YScGaN3 (Imm2) by DFT (PBEsol) → calculated minimum direct band gap 1.550 eV
GaIn3P2As2 (Cm, No. 8), -0.5% [010] uniaxial strain by HSE06@PBE → calculated minimum direct band gap 0.839 eV
CdZn5O6 (P3m1), -1.5% biaxial strain in the (0001) plane, other dimensions held by DFT (PBE) → calculated minimum direct band gap 0.194 eV
Na2KS3 (Amm2), +2.25% uniaxial strain along [100], other dimensions held by vdW-DF-cx → calculated minimum direct band gap 1.573 eV
zinc-blende carborundum, at 2 GPa by B3PW91 → calculated minimum direct band gap 6.205 eV [expt.: SiC (cubic, F-43m) at ambient pressure: smallest direct gap 6.0 eV (300 K)]
Y2Bi2Se3Te3 (Cm), -3% biaxial strain in the (100) plane by PBE+D3(BJ) → calculated minimum direct band gap 0.896 eV
ScB2N3 (Cm, No. 8), with the lattice vectors of AlB2N3 by PBE+D3(BJ) → calculated minimum direct band gap 0.483 eV
Ta2LiKO6 (Cmmm, No. 65) by DFT-LDA → calculated minimum direct band gap 2.287 eV